First-principles data

| formula | space group | theory | remark | total magnetic moment per atom [μ_B/atom] |
|---|---|---|---|---|
| tetragonal BaGe3Mg4 | P4/mmm | DFT (r2SCAN) | - | 0.0 |
| Rb3(SeO4)F | P-43m | DFT (r2SCAN) | - | 0.0 |
| AcGaO3 | Cmcm | hybrid DFT (HSE06) | - | 0.0 |
| hexagonal P7Re12Zr2 | P-6 | DFT-PBEsol | - | 0.0 |
| monoclinic Bi2O5Pb2 | C2/m | r²SCAN+rVV10 | - | 0.0 |
| F12Li3Na3Sc2 garnet | - | DFT (r2SCAN) | - | 0.0 |
| HoPd2Pb | Fm-3m | DFT (r2SCAN) | 4f moments left out | 0.0 |
| tetragonal H2NiTa2 | I4/mmm | DFT (r2SCAN) | - | 0.0 |
| cubic PdSb2 | Fm-3m | DFT-PBEsol | - | 0.0 |
| α-O6SrTa2 | - | DFT (r2SCAN) | - | 0.0 |
| cubic CdLi2Tl | Fm-3m | DFT (r2SCAN) | - | 0.0 |
| monoclinic Br2Se2Sn3 | P21/m | r²SCAN+rVV10 | - | 0.0 |
| PrAuSb2 | P4/nmm | r²SCAN+rVV10 | 4f moments left out | 0.0 |
| hexagonal Cu2RbSi | P-6m2 | DFT-PBE | - | 0.0 |
| marcasite-type As2Ni | - | DFT-PBEsol | - | 0.0 |
| monoclinic F7Li9P2Zn2 | Pm | DFT (r2SCAN) | - | 0.0 |